{"compound": "WRh4Pt4(100) surface", "space_group": "#139", "system": "8.2 Å thick film", "method": "DFT-LDA", "work function [eV]": 5.20}
{"compound": "NbVMo2F12", "space_group": "#139", "method": "PET-OMat-S (machine-learned potential)", "remark": "not the ground state", "volume [Å³/atom]": 18.0}
{"compound": "YCuP", "space_group": "P63/mmc", "system": "neutral P vacancy, 24-atom cell, from the pure elements", "method": "HSE", "remark": "doubtful: it includes the strain energy of another functional's geometry", "formation energy [eV]": 4.28}
{"compound": "BaMgAuGa2", "space_group": "#44", "method": "GGA-PBEsol", "formation energy [eV/atom]": -0.52}
{"compound": "ZrTa4C5", "space_group": "I4/mmm", "system": "neutral Ta vacancy (site 1 of 2), 50-atom cell", "method": "r²SCAN", "density of states within about 0.4 eV of the Fermi level [states/eV per atom]": 0.256}
{"compound": "RuCo3Ge3Si", "space_group": "#146", "system": "neutral Ge-site vacancy (VGe), 32-atom simulation cell", "method": "r2SCAN+rVV10", "density of states within about 0.4 eV of the Fermi level [states/eV per atom]": 0.316, "spin polarisation near the Fermi level [%]": -10.07, "net spin moment of the cell [μB]": 9.938, "largest spin moment on one atom [μB]": 1.344}
{"compound": "IrRh2Co3Ni2", "space_group": "#12", "method": "MACE-MPA-0 (machine-learned potential)", "volume [Å³/atom]": 12.5}
{"compound": "La2ScZn(110) surface", "space_group": "#99", "system": "10.0 Å thick film", "method": "rMS-RPBEl", "work function [eV]": 2.78}